Compound & System & Theory & Remark & Shift in adsorption energy vs. the clean surface (positive if weaker) [eV] \\
\hline
Mo(PhEt)2 adsorbed on Mo(110) precovered with 9.1 CO per nm² & 1.75 nm² cell, PhEt: ethylbenzene & r2SCAN+rVV10//rev-vdW-DF2 & the same calculation in rev-vdW-DF2 missed its lab check on clean surfaces; includes a transfer of charge that depends on the cell, and is probably overstated; it binds differently on the clean surface & 0.13 \\